Computed values

| Crystal | System | Functional | Remark | O 1s binding energy shift without final-state effects, relative to the O average in the defect-free film [eV] | O 1s BE shift (initial state only, same atom, defective minus pristine) [eV] |
|---|---|---|---|---|---|
| amorphous InGaZnO4 | O atom (bonded to 2 In and 2 Ga; 3.26 Å from the defect) at interstitial H (charge -1; as a hydroxyl; nearest metals Ga at 2.3 Å, In at 2.8 Å, In at 2.9 Å, In at 3.2 Å and In at 3.3 Å) | r²SCAN | not checked against measurements; a learned potential made the glass; it may ionize in a larger cell; metals trap two of the electrons, and in HSE06 such forms are almost never as stable as charge +1; without the cell's charged background, about 0.2 eV higher per unit of positive charge; with the core hole its sign may differ | 0.12 | -0.02 |